First-principles data

Formula, Symmetry, Case, Functional, Remark, Result
Sc₂Rh₄Cu₂B, I4/mmm, -, MACE-MPA-0 (machine-learned potential), -, "elastic tensor component C44 32.20 GPa; ν (Hill average) 0.361; longitudinal wave velocity of the polycrystalline aggregate 5.228 km s⁻¹; speed of sound (shear waves, polycrystal) 2.437 km s⁻¹; Debye temperature derived from elastic moduli 339.0 K"
NaGaSTe, Ima2, at 4.5 GPa, DFT-PBEsol, doubtful: two programs disagree under PBEsol, volume per atom 21.4 Å^3/atom
NbCu₂CoAl₂, Pmma, -, DFT-r2SCAN, -, volume per atom 13.0 Å^3/atom
Ti₃Cr₂, R3̄m, -, DFT-PBEsol, -, volume per atom 14.1 Å^3/atom
monoclinic BaBiO3, C2/m, -, DFT (LDA), doubtful: it includes the strain energy of another functional's geometry, formation energy -2.14 eV atom⁻¹
Cd₂SnGeBi₄, Ama2, -, MACE-MPA-0 (machine-learned potential), -, bulk modulus 31 GPa
ilmenite-type zinc metatitanate, -, +1% equibiaxial strain in (0001), PBEsol+DMFT, -, max. long-lived d moment (PM state) 0.040 μB; instantaneous d-shell moment (maximum over sites) 1.168 μB
VS₂H, R3m, "uniaxial [11̄00] strain of +3%, laterally clamped", B1WC, -, calculated VBM–CBM gap 1.80 eV
Cs₂ZrClBr₅, I4mm, -, DFT-PBEsol, -, volume per atom 34.4 Å^3/atom
CdHgSSe, P3m1, -1.6% equibiaxial strain in (0001), PBEsol+D3(BJ), -, E_strained − E_unstrained 3.269 meV per atom; mean in-plane stress (negative in compression) -1.236 GPa
InGaAlP3, P3m1, -, SCAN, -, formation energy -0.48 eV atom⁻¹
Cs₄Ag₂AsSb, Amm2, -, PET-OMat-S (machine-learned potential), without LO-TO splitting, ω_max(Γ) 194 cm-1